Computed values

When adsorbed NH₃ on the iridium (211) surface already bearing 1.6 methylcyclopentadienyl groups per square nanometer (1.82 nm² surface supercell) is calculated with r2SCAN+rVV10//rev-vdW-DF2 (remark: the same calculation in rev-vdW-DF2 missed its lab check on clean surfaces; the clean surface's cell may differ in width), the adsorption energy penalty vs. the clean surface (positive = weaker binding) is 0.29 eV.
We ran r2SCAN+rVV10//rev-vdW-DF2 on Sc(Me-amd)Cp2 adsorbed on Al/Sc-terminated Al3Sc(111) precovered with 10.3 Sc per nm² (2.03 nm² cell, Me-amd: N,N'-dimethylacetamidinate) (remark: the same calculation in rev-vdW-DF2 missed its lab check on clean surfaces; may include the slab's own magnetism; the program warned about an electronic state; an adsorbate's ring lies on the surface, and has nearly left its metal; an adsorbed state may be short-lived; it may split as it lands; it binds differently on the clean surface) and found that its adsorption energy penalty vs. the clean surface (positive = weaker binding) is -2.87 eV.
When CH₃CH(CH₃)OH/Mo(110) with 2.3 EtCp nm⁻² preadsorbed (1.75 nm² surface supercell) is calculated with optB88-vdW//rev-vdW-DF2 (remark: the same calculation in rev-vdW-DF2 missed its lab check on clean surfaces; the clean surface's cell may differ in width), the adsorption energy penalty vs. the clean surface (positive = weaker binding) is 0.32 eV.
When COOH adsorbed at Ru(0001) with 1.9 nm⁻² of pre-adsorbed chd (1.59 nm² cell, chd: 1,3-cyclohexadiene) is calculated with RPBE//rev-vdW-DF2 (remark: the same calculation in rev-vdW-DF2 missed its lab check on clean surfaces; the clean surface's cell may differ in width), the adsorption energy penalty vs. the clean surface (positive = weaker binding) is 0.17 eV.
We ran rev-vdW-DF2 on Ti(N(CH3)2)2Cl2 adsorbed on Si-terminated C54-TiSi2(111) precovered with 3.7 N(CH3)2 per nm² (1.36 nm² cell) (remark: this method missed its lab check on clean surfaces; it binds differently on the clean surface) and found that its adsorption energy penalty vs. the clean surface (positive = weaker binding) is 1.26 eV.
We ran RPBE//rev-vdW-DF2 on SiH₂I₂ adsorbed on the Cp-precovered, Ni/Si-terminated NiSi(111) surface (1.9 Cp/nm²) (1.54 nm² surface supercell) (remark: the same calculation in rev-vdW-DF2 missed its lab check on clean surfaces; an adsorbed state may be short-lived; the clean surface's cell may differ in width; it binds differently on the clean surface) and found that its adsorption energy penalty vs. the clean surface (positive = weaker binding) is -0.05 eV.
When SiH3SiH2 adsorbed on Si-terminated NbSi2(10-12) precovered with 9.1 Cl per nm² (1.53 nm² cell) is calculated with r2SCAN+rVV10//rev-vdW-DF2 (remark: the same calculation in rev-vdW-DF2 missed its lab check on clean surfaces; the surface itself rearranges; the layer rearranges into a higher form than its reference, and a lower one may exist; an adsorbed state may be short-lived; the layer has a lower arrangement that the search missed; the search may have missed a lower arrangement of the layer; may include a further rebuilding of the surface; the clean surface was searched harder than the layer), the adsorption energy penalty vs. the clean surface (positive = weaker binding) is 1.74 eV.
When CH₂/Rh(111) with 1.9 EtCp nm⁻² preadsorbed (1.57 nm² surface supercell) is calculated with optB88-vdW//rev-vdW-DF2 (remark: the same calculation in rev-vdW-DF2 missed its lab check on clean surfaces; the clean surface's cell may differ in width), the adsorption energy penalty vs. the clean surface (positive = weaker binding) is 0.18 eV.
We ran r2SCAN+rVV10//rev-vdW-DF2 on Co(Me-amd)2 adsorbed on Co/Si-terminated CoSi(100) precovered with 14.1 Si per nm² (1.56 nm² cell, Me-amd: N,N'-dimethylacetamidinate) (remark: the same calculation in rev-vdW-DF2 missed its lab check on clean surfaces; the surface itself rearranges; the energy of spin polarization is rev-vdW-DF2's; the clean surface was searched harder than the layer; the slab's lower magnetic state isn't used; may be bound too weakly, as this method favours another spin) and found that its adsorption energy penalty vs. the clean surface (positive = weaker binding) is 1.15 eV.
When SiH₃SiH₂SiH₂ adsorbed on the PF₃-precovered Si-terminated CoSi₂(111) surface (1.8 PF₃/nm²) (1.12 nm² surface supercell) is calculated with r2SCAN+rVV10//rev-vdW-DF2 (remark: the same calculation in rev-vdW-DF2 missed its lab check on clean surfaces; a pose with a barely broken bond is lower; an adsorbed state may be short-lived), the adsorption energy penalty vs. the clean surface (positive = weaker binding) is -0.06 eV.
When Si₃H₈ on the Si-terminated (110) surface of Mo₃Si precovered with 7.4 Br/nm² (1.35 nm² surface supercell) is calculated with optB88-vdW//rev-vdW-DF2 (remark: the same calculation in rev-vdW-DF2 missed its lab check on clean surfaces; it may split as it lands; it binds differently on the clean surface), the adsorption energy penalty vs. the clean surface (positive = weaker binding) is 1.42 eV.